DFT results

The (11-20) surface of AlB2-type yttrium diboride (d_slab = 9.8 Å) was studied in DFT-PBEsol, where its γ_surf equals 2.30 J/m².
The (110) surface of chalcopyrite CGSe (I-42d) (d_slab = 10.0 Å) was studied in HSE06+D3(BJ), where its electron affinity χ equals 3.98 eV. Experimentally, CuGaSe2 (I-42d) has an electron affinity of 4 eV.
Within DFT-PBE, the (11-20) surface of MgLa2TiO6 (R-3) (5.6 Å film) (remark: doubtful: it includes the strain energy of another functional's geometry) is found to have a γ_surf of 0.94 J/m².
Within MACE-MPA-0 (machine-learned potential), neutral antisite niobium on the tantalum sublattice (site 2 of 2) in hexagonal NbTa4N5 (P-6m2) (40-atom supercell, elemental reference states) is found to have a defect formation enthalpy ΔHf of 0.02 eV.